First-principles data

Compound; System; Functional; Remark; O 1s XPS binding energy shift (initial-state approximation) referenced to the mean of all O sites in the defect-free film [eV]; Initial-state O 1s core-level shift (CLS) from the same atom's binding energy in the pristine structure [eV]
amorphous ternary oxide containing indium and gallium in a mole ratio of 1 to 1; "O atom (bonded to 3 In and 1 Ga; 3.97 Å from the defect) at interstitial H (charge +1; as a hydroxyl; nearest metals In at 2.5 Å, Ga at 2.7 Å, In at 2.7 Å, In at 2.8 Å and Ga at 2.9 Å)"; r²SCAN; "not checked against measurements; a learned potential made the glass; without the cell's charged background, about 0.2 eV higher per unit of positive charge; with the core hole its sign may differ"; -0.32; 0.03